DFT results

| Compound | Symmetry | Method | Result |
|---|---|---|---|
| TiZn3O5 | P63/mmc, no. 194 | DFT (r2SCAN) | density 4.83 g/cm³; energy above competing phases 143 meV/atom; cohesive energy 4.65 eV/atom |
| Mg2NbN3 | I4/m | DFT (r2SCAN) | formation energy -1.07 eV per atom |
| YSi5 | P1, no. 1 | DFT (r2SCAN) | density 3.08 g/cm³; energy above competing phases 50 meV/atom; cohesive energy 4.85 eV/atom; states at Fermi level 0.14 per eV per atom |
| MnHfO3 | P63cm | r2SCAN+U, by a search for non-collinear orders | net moment with spins free to turn 0.00 μB per formula unit |
| NiCu2GeP4 | Pmn21 | r2SCAN+rVV10 | net magnetic moment 0.00 μB per atom |
| In5Fe4MnO15 | Cmcm, no. 63 | r2SCAN+U | volume 11.8 Å³ per atom |
| SnMgAg2Te4 | I-42m, no. 121 | r2SCAN+rVV10 | calculated band gap 0.40 eV |
| Bi2PdMg | P3m1, no. 156 | r2SCAN+rVV10 | density 8.98 g/cm³; energy above competing phases 38 meV/atom; cohesive energy 3.17 eV/atom; states at Fermi level 0.38 per eV per atom |